{"compound": "tetragonal AlNiCo2", "space_group": "No. 123", "method": "PBEsol+DMFT", "long-time d-shell moment in the paramagnet (maximum over sites) [Bohr magnetons]": 0.837, "max. d-shell μ_inst [Bohr magnetons]": 1.582, "quasiparticle mass enhancement": 2.287}
{"compound": "hexagonal Al3CuHf3Si2", "space_group": "No. 189", "method": "MACE-MPA-0 (machine-learned potential)", "frequency of the lowest Γ-point optical mode (negative values denote imaginary frequencies) [cm-1]": 87.53}
{"compound": "monoclinic ZnHgSeS", "space_group": "No. 9", "method": "GGA-PBEsol", "remark": "doubtful: the gap is so narrow that the bands may be inverted", "directionally averaged hole effective mass (harmonic mean) [m0]": 0.076}
{"compound": "trigonal GaIn2YN4", "space_group": "No. 156", "method": "LAK", "calculated bandgap [eV]": 1.2}
{"compound": "monoclinic SnCdCu2Se3Te", "space_group": "No. 8", "system": "-1% biaxial strain parallel to (010)", "method": "r2SCAN0", "calculated bandgap [eV]": 1.4}
{"compound": "rhombohedral MoLi2NaF6", "space_group": "No. 148", "system": "-3% axial strain in the [0001] direction", "method": "r²SCAN", "total magnetic moment per atom [μ_B/atom]": 0.3}
{"compound": "Ag2CdSiS3Te", "space_group": "Cm", "method": "GGA-PBEsol", "calculated E_g^dir [eV]": 0.687}
{"compound": "monoclinic AgRbCsSb", "space_group": "No. 11", "method": "SevenNet-0+D3(BJ) (machine-learned potential)", "remark": "doubtful: it relaxed to a cell whose proportions differ from the given one's by over 8%", "formation energy per atom [eV atom⁻¹]": -0.4}
{"compound": "tetragonal ordered Ga0.5Al0.5N", "space_group": "No. 129", "method": "r²SCAN", "cell parameter a [Å]": 2.921, "c lattice constant [Å]": 8.289, "crystallographic density D_x [g cm⁻³]": 5.858, "nearest-neighbor distance averaged over all atoms [Å]": 2.026, "shortest center-to-vertex distance in the Al coordination polyhedron [Å]": 1.994, "first-shell Al bond distance (max.) [Å]": 2.065}
{"compound": "orthorhombic AgNaTe", "space_group": "No. 67", "method": "r²SCAN", "remark": "doubtful: it relaxed to a cell whose proportions differ from the given one's by over 8%", "bulk modulus K [GPa]": 16}
{"compound": "TaNb2MoCo2", "space_group": "Fmm2", "method": "GAM", "formation energy per atom [eV atom⁻¹]": 0.0}
{"compound": "monoclinic InSeI", "space_group": "No. 12", "method": "SevenNet-l3i5+D3(BJ) (machine-learned potential)", "remark": "doubtful: it relaxed to a cell whose proportions differ from the given one's by over 8%", "Voigt–Reuss–Hill shear modulus [GPa]": 7.76, "E_Hill [GPa]": 20.38, "Poisson's ratio from the Hill-averaged bulk and shear moduli": 0.313}